Q: What does r2SCAN meta-GGA give for Pt2SnGe2 (space group C2/m)?
A: The bulk resistivity times mean free path along the axis where the product is largest is 15.6 ×10⁻¹⁶ Ω m².